Computed values

tetragonal WRu intermetallic (P4/nmm, no. 129)
functional: DFT (PBEsol)
density: 16.16 g/cm^3
average nearest-neighbour interatomic distance: 2.673 angstrom
cell length a: 3.815 angstrom
unit-cell edge length c: 8.045 angstrom
average nearest-neighbor distance at the 12-coordinate Ru site: 2.719 angstrom

orthorhombic niobium disilicide (Cmcm, no. 63)
functional: rVV10
D(E) averaged from about 0.2 eV below to about 0.2 eV above EF: 0.436 states/eV per atom